First-principles data

crystal, symmetry, case, functional, remark, result
bixbyite In₂O₃, -, "Gd substituting for In, In site with C2 symmetry, neutral charge state", r²SCAN + T-matrix and Boltzmann transport, this method missed its lab check, lattice thermal conductivity at 300 K (1e17 defects/cm³) 13.4 W/(m K); lattice thermal conductivity at 300 K (1e18 defects/cm³) 13.4 W/(m K); lattice thermal conductivity at 300 K (1e19 defects/cm³) 13.3 W/(m K); lattice thermal conductivity at 300 K (1e20 defects/cm³) 12.7 W/(m K); lattice thermal conductivity at 300 K (1e21 defects/cm³) 9.88 W/(m K)
4H-CSi, P6₃mc, "As interstitial, polytype 4H, defect charge +5, defect conc. 1E20/cm3, excl. free-carrier scattering, directional avg.", HSE06 (partly with r²SCAN force constants) + T-matrix and Boltzmann transport, "the same calculation in r2SCAN missed its lab check on dopants that give free carriers; the defect's scattering is probably a little low; from a small supercell, whose images affect the defect strongly", lattice thermal conductivity at 300 K (free paths limited by boundaries to 20 nm) 20.2 W/(m K); lattice thermal conductivity at 300 K (free paths limited by boundaries to 100 nm) 38.3 W/(m K); lattice thermal conductivity at 300 K (free paths limited by boundaries to 1000 nm) 73.8 W/(m K)
diamond (C), -, "Cu interstitial, net charge -2, 1 unpaired e⁻, 1E20 defects/cc, free-carrier scattering omitted", HSE06 (partly with r²SCAN force constants) + T-matrix and Boltzmann transport, "the same calculation in r2SCAN missed its lab check on dopants that give free carriers; leaves out scattering by the defect's spin or reorientation; from a small supercell, whose images affect the defect strongly", lattice thermal conductivity at 300 K (free paths limited by boundaries to 20 nm) 55.6 W/(m K); lattice thermal conductivity at 300 K (free paths limited by boundaries to 100 nm) 125 W/(m K); lattice thermal conductivity at 300 K (free paths limited by boundaries to 1000 nm) 199 W/(m K)
ZnInGaO4, R3m, "Ag on Ga's site, ordered model, neutral, averaged over directions", HSE06 (partly with r²SCAN force constants) + T-matrix and Boltzmann transport, "the same calculation in r2SCAN missed its lab check; the real, disordered material conducts heat much less well", lattice thermal conductivity at 300 K (1e17 defects/cm³) 24.6 W/(m K); lattice thermal conductivity at 300 K (1e18 defects/cm³) 24.5 W/(m K); lattice thermal conductivity at 300 K (1e19 defects/cm³) 23.7 W/(m K); lattice thermal conductivity at 300 K (1e20 defects/cm³) 19.8 W/(m K); lattice thermal conductivity at 300 K (1e21 defects/cm³) 12.2 W/(m K)
argutite (GeO₂), -, "vacancy on the O sublattice, charge state 0, orientational average", HSE06 (partly with r²SCAN force constants) + T-matrix and Boltzmann transport, the same calculation in r2SCAN missed its lab check; a lower structure may have been missed; this charge state may not be the stable one, lattice thermal conductivity at 300 K (1e17 defects/cm³) 52.4 W/(m K); lattice thermal conductivity at 300 K (1e18 defects/cm³) 52.1 W/(m K); lattice thermal conductivity at 300 K (1e19 defects/cm³) 49.6 W/(m K); lattice thermal conductivity at 300 K (1e20 defects/cm³) 37.1 W/(m K); lattice thermal conductivity at 300 K (1e21 defects/cm³) 17.0 W/(m K)
Ge-I, -, "Te substitutional, charge q = 0, n_def = 1×10²⁰ cm⁻³", r²SCAN + T-matrix and Boltzmann transport, this method missed its lab check; sensitive to a small gap between the defect's levels, lattice thermal conductivity at 300 K (with only the defect's mass change) 51.2 W/(m K); lattice thermal conductivity at 300 K (with only the defect's force-constant change) 41.0 W/(m K)
ZnTe, F-43m, "Ga on Zn's site, charge +1, no free-carrier scattering, 1e20 defects/cm³", PBEsol (partly with r²SCAN force constants) + T-matrix and Boltzmann transport, the same calculation in r2SCAN missed its lab check on dopants that give free carriers; the defect's scattering is probably a little low, lattice thermal conductivity at 300 K (with only the defect's force-constant change) 20.5 W/(m K)
wurtzite OZn, -, "Mo substituting for Zn, q = +2, S = 2/2, without phonon–carrier scattering, n_def = 1×10²⁰ cm⁻³", r²SCAN + T-matrix and Boltzmann transport, "this method missed its lab check on dopants that give free carriers; the defect's scattering is probably a little low; leaves out scattering by the defect's spin or reorientation; rough, as an atom is too loosely held to be harmonic; its structure depends on the supercell's size", lattice thermal conductivity at 300 K (perpendicular to c) 27.4 W/(m K); lattice thermal conductivity at 300 K (along c) 25.1 W/(m K)
β-N₄Si₃, -, "K substituting for Si, orientationally averaged, 1×10²⁰ cm⁻³ defects in the -3 charge state, K displaced on relaxation into an interstitial–vacancy-like pair, without phonon–carrier scattering", HSE06 (partly with r²SCAN force constants) + T-matrix and Boltzmann transport, "the same calculation in r2SCAN missed its lab check on dopants that give free carriers; the defect's scattering is probably a little low; this method makes the pure crystal's conductivity far too high; rough, as a distortion around the defect is nearly unstable", lattice thermal conductivity at 300 K (with only the defect's force-constant change) 79.0 W/(m K)
corundum (Al₂O₃), -, "N interstitial, direction-averaged, defect charge +3, carrier-phonon scattering not included", PBEsol (partly with r²SCAN force constants) + T-matrix and Boltzmann transport, the same calculation in r2SCAN missed its lab check on dopants that give free carriers; the defect's scattering is probably a little low, lattice thermal conductivity at 300 K (1e17 defects/cm³) 36.4 W/(m K); lattice thermal conductivity at 300 K (1e18 defects/cm³) 36.3 W/(m K); lattice thermal conductivity at 300 K (1e19 defects/cm³) 34.8 W/(m K); lattice thermal conductivity at 300 K (1e20 defects/cm³) 26.5 W/(m K); lattice thermal conductivity at 300 K (1e21 defects/cm³) 13.6 W/(m K)
wurtzite GaN, P63mc, "interstitial Zn, neutral, 1e20 defects/cm³, averaged over directions", r²SCAN + T-matrix and Boltzmann transport, this method missed its lab check, "lattice thermal conductivity at 300 K (with only the defect's force-constant change, as if it had no mass) 115 W/(m K)"
zinc blende InP, F4̄3m, "B substituting for P, neutral defect with 2 unpaired electrons", HSE06 (partly with r²SCAN force constants) + T-matrix and Boltzmann transport, "the same calculation in r2SCAN missed its lab check; leaves out scattering by the defect's spin or reorientation; rough, as it's largely extrapolated to long waves; rough, as its electronic state depends on the k-points", lattice thermal conductivity at 300 K (1e21 defects/cm³) 4.16 W/(m K)
periclase (MgO), -, "Na interstitial, q = +1, defect density 1×10²⁰ cm⁻³, without phonon-carrier scattering", r²SCAN + T-matrix and Boltzmann transport, this method missed its lab check on dopants that give free carriers; the defect's scattering is probably a little low; may not be converged in the phonon mesh, lattice thermal conductivity at 300 K (free paths limited by boundaries to 20 nm) 14.5 W/(m K); lattice thermal conductivity at 300 K (free paths limited by boundaries to 100 nm) 21.4 W/(m K); lattice thermal conductivity at 300 K (free paths limited by boundaries to 1000 nm) 27.4 W/(m K)
β-Ga2O3, C2/m, "interstitial P, charge +5, no free-carrier scattering, 1e20 defects/cm³, axes b < c < a", PBEsol (partly with r²SCAN force constants) + T-matrix and Boltzmann transport, "the same calculation in r2SCAN missed its lab check on dopants that give free carriers; the defect's scattering is probably a little low; rough, as a distortion around the defect is nearly unstable", lattice thermal conductivity at 300 K (along a) 6.15 W/(m K); lattice thermal conductivity at 300 K (along b) 9.24 W/(m K); lattice thermal conductivity at 300 K (perpendicular to a and b) 8.42 W/(m K)
w-AlN, -, "As substituting for Al, charge state -1, 1 unpaired electron, free-carrier scattering neglected, defect concentration 1×10²⁰ cm⁻³, directionally averaged", r²SCAN + T-matrix and Boltzmann transport, this method missed its lab check on dopants that give free carriers; leaves out scattering by the defect's spin or reorientation, lattice thermal conductivity at 300 K (with only the defect's mass change) 184 W/(m K)
cubic AlSb, -, "Fe substituting for Al, q = -1, 4 unpaired spins, without phonon-carrier scattering", r²SCAN + T-matrix and Boltzmann transport, this method missed its lab check on dopants that give free carriers; the defect's scattering is probably a little low; leaves out scattering by the defect's spin or reorientation, lattice thermal conductivity at 300 K (1e17 defects/cm³) 62.7 W/(m K); lattice thermal conductivity at 300 K (1e18 defects/cm³) 61.9 W/(m K); lattice thermal conductivity at 300 K (1e19 defects/cm³) 55.2 W/(m K); lattice thermal conductivity at 300 K (1e20 defects/cm³) 33.1 W/(m K); lattice thermal conductivity at 300 K (1e21 defects/cm³) 12.7 W/(m K)
baddeleyite-type HfO₂, -, "B substituting for Hf, charge +3, B relaxed off-site like an interstitial beside a vacancy, free carriers not scattering phonons, 1e20 cm⁻³ defects, axes labelled so that a < b < c", PBEsol (partly with r²SCAN force constants) + T-matrix and Boltzmann transport, the same calculation in r2SCAN missed its lab check on dopants that give free carriers; the defect's scattering is probably a little low; the host's anharmonic force constants fit less well than usual, lattice thermal conductivity at 300 K (along a) 9.32 W/(m K); lattice thermal conductivity at 300 K (along b) 10.2 W/(m K); lattice thermal conductivity at 300 K (perpendicular to a and b) 8.17 W/(m K)